FePtF6 (#148), constrained to the CuPtF6 lattice by hybrid DFT (HSE06) → net magnetic moment 0.50 μB per atom
InAl2PAs2 (#119), -1% [110] uniaxial strain by DFT (r2SCAN) → lowest optical phonon at the zone centre (negative if imaginary) 68.53 cm⁻¹, mean lattice thermal conductivity at 300 K 21.96 W/(m K), lattice thermal conductivity across the c axis at 300 K 25.78 W/(m K), mean lattice thermal conductivity at 300 K with a single isotope of each element 22.00 W/(m K)
VCuAl (#107) by WC → density of states within about 0.2 eV of the Fermi level 0.536 states/eV per atom, mean Fermi velocity 3.321 10⁵ m/s
Cu2InAlSeS3 (#1) by DFT (r2SCAN) → hole mass (harmonic mean over directions) 0.552 m_e
beta-Ga2O3 (C2/m), +2% biaxial strain in the (001) plane, other dimensions held by DFT (r2SCAN) → calculated band gap 2.67 eV [expt.: unstrained Ga2O3 (C2/m): band gap = 4.9 eV (direct)]
FeNiP (P-62m), +3.6% shear strain between [11-20] and [0001] by hybrid DFT (HSE06) → density of states within about 0.2 eV of the Fermi level 0.208 states/eV per atom, spin polarisation near the Fermi level 40.73 %, largest spin moment on one atom 3.210 μB
BaSiN2 (#122), +2.4% biaxial strain parallel to (110), zero out-of-plane strain by DFT-PBEsol → lowest optical phonon at the zone centre (negative if imaginary) 70.46 cm⁻¹, mean electronic relative permittivity 6.216, long-wavelength refractive index (mean over directions) 2.493
Cs2SrMg2S4 (#12) by MACE-MPA-0+D3(BJ) (machine-learned potential) (remark: without LO-TO splitting) → highest zone-center phonon frequency 357 cm⁻¹
TaMo3CN (Cm) by DFT-PBEsol → resistivity at 300 K 26.8 μΩ cm
magnesium selenide (#160) by PET-OMAD-S (machine-learned potential) → shear modulus (Hill average) 10.51 GPa, Young's modulus (Hill average) 29.30 GPa, elastic constant C11 61.54 GPa, elastic constant C12 42.74 GPa, elastic constant C13 34.29 GPa, elastic constant C33 67.85 GPa
InAl3GaPAs4 (#8) by hybrid DFT (HSE06) → density 4.228 g/cm³, mean distance to the nearest neighbour 2.444 Å, lattice constant a 13.42 Å, lattice constant b 4.045 Å, lattice constant c 9.919 Å, β of the conventional cell 119.6 °
YPb2 (#63) by WC → density of states within about 0.2 eV of the Fermi level 0.494 states/eV per atom
TaWMo2 (#65) by hybrid DFT (HSE06) → calculated band gap 0.00 eV
K2Rb2SeSO6 (#156) by r2SCAN+D3(BJ) → highest zone-centre vibration of the computed cell 965.5 cm⁻¹
MgPt3 (#69) by DFT-PBEsol → density of states within about 0.4 eV of the Fermi level 0.966 states/eV per atom, highest zone-centre vibration of the computed cell 286.8 cm⁻¹
Ca2HgNP (#123) by DFT-PBEsol → formation energy -0.61 eV per atom